Computed values

[r2SCAN+rVV10 with HSE06 band edges] film of zinc sulfide (100) [F4̄3m] on strontium orthotitanate (001) [I4/mmm]: valence band offset (ZnS relative to Sr₂TiO₄) = 1.14 eV, conduction band offset (ZnS relative to Sr₂TiO₄) = 1.01 eV
[r2SCAN+rVV10 with HSE06 band edges] strontium titanate (100) [Pm3̄m] with a titanium aluminide (110) [P4/mmm] overlayer (remark: this method failed a lab check: a barrier's change between two metals on one substrate): n-type Schottky barrier height = 0.210 eV, p-type Schottky barrier height = 3.13 eV
[r2SCAN+rVV10] cadmium fluoride (111) [Fm3̄m] covered by cadmium(0001) [P6₃/mmc]: minimum distance across the interface d_min = 2.52 Å, dipole-induced potential shift at the interface = -0.656 eV
[r2SCAN+rVV10] tin diselenide monolayer in contact with silver(110): unrelaxed work of separation W_sep = 1.13 J m-2, interlayer spacing at the contact = 2.20 Å, work function Φ of the contact = 4.19 eV, E_vac(with sheet) − E_vac(without sheet) = 0.857 eV
[DFT (r2SCAN)] Sn on InGaAs2(001): interface energy per unit area = 0.455 J m-2
[r2SCAN+rVV10 with HSE06 band edges] film of silicon(110) [Fd3̄m] on Y₃TaO₇(100) [C222₁], coincidence cell 3: valence band offset (Si relative to Y₃TaO₇) = 3.33 eV, conduction band offset (Si relative to Y₃TaO₇) = -0.617 eV
[r2SCAN+rVV10] P63/mmc TaS2(0001) on P63mc GaN(0001)A, fit 2 (remark: this method failed a lab check: work of separation): ideal work of separation = 1.72 J m-2
[r2SCAN+rVV10] vanadium(110) on a dititanium nitride (101) substrate: ideal work of separation = 3.99 J m-2, work of adhesion (capped at twice the metal surface energy) = 3.99 J m-2, equilibrium contact angle = 68.7 degrees, metal–substrate distance = 1.70 Å
[DFT (r2SCAN)] Er₂RuIr(111) surface (Fm3̄m): surface energy per unit area = 1.95 J m-2
[DFT (r2SCAN)] Mg₂GeS₄ (Pnma): bulk modulus = 58 GPa
[DFT (r2SCAN)] Mg₂Ir₂B (Immm): shear modulus of elasticity = 53 GPa, Young's modulus = 141 GPa
[r2SCAN+rVV10] WNiP (P6̄2m), partner: Al(111): Wad on Al(111) (r²SCAN+rVV10) = 2.89 J m-2, adhesion-to-cohesion ratio for contact with aluminum (111) at the r²SCAN-rVV10 level = 1.32
[r2SCAN+rVV10] indium arsenide (110) [F4̄3m] covered by ruthenium dioxide (100) [P4₂/mnm]: minimum distance across the interface d_min = 1.84 Å, dipole-induced potential shift at the interface = 1.54 eV
[r2SCAN+rVV10 with HSE06 band edges] Pm-3m YPt3(100) on Fm-3m LiI(100), fit 2 (remark: this method failed a lab check: a barrier's change between two metals on one substrate): n-type Schottky barrier height = 2.32 eV, p-type Schottky barrier height = 2.64 eV
[r2SCAN+rVV10] sodium chloride (100) [Fm3̄m] covered by bismuth oxychloride (001) [P4/nmm], coincidence cell 2: ideal work of separation = 0.179 J m-2, minimum distance across the interface d_min = 3.33 Å, dipole-induced potential shift at the interface = -0.140 eV
[r2SCAN+rVV10 with HSE06 band edges] film of strontium titanate (100) [Pm3̄m] on silver zinc tin sulfide (001) [I4̄2m]: valence band offset (SrTiO₃ relative to Ag₂ZnSnS₄) = -1.48 eV, conduction band offset (SrTiO₃ relative to Ag₂ZnSnS₄) = 0.529 eV